Cu5Mn2(PO4)4(OH)2 in P-1 was studied in HSE06, where its theoretical electronic band gap equals 3.39 eV. Within HSE06, Li3Sc2PuS6 in C2/m is found to have a theoretical electronic band gap of 2.20 eV. C14H10F2N2 in P21/c was studied in HSE06, where its theoretical electronic band gap equals 3.07 eV. Within HSE06, BaCo4Sb2O12 in I4/m is found to have a theoretical electronic band gap of 3.73 eV. Rb2UIBr5 in Cm was studied in HSE06, where its theoretical electronic band gap equals 2.95 eV. InHf3N2 in P63/mmc was studied in HSE06, where its theoretical electronic band gap equals 0.00 eV. Within HSE06, RbCd4As2P in R-3m is found to have a theoretical electronic band gap of 0.00 eV. La2GeBrCl in P3m1 was studied in HSE06, where its theoretical electronic band gap equals 0.72 eV.